compound	symmetry	case	theory	remark	result
rhombohedral Al7AsP2Sb4	R3m, rhombohedral	Ge_{Sb} defect (site 1 of 4), 1 out of 16	hybrid DFT (HSE06)	doubtful: differences from other cells or methods may come from unequal k-meshes, smearings or other settings	computed maximum gap around the Fermi energy 0.914 eV
PtAu3	Pmmm	(110) surface, 11.6 Å film	TM	doubtful: it includes the strain energy of another functional's geometry	E_surf 1.43 J m-2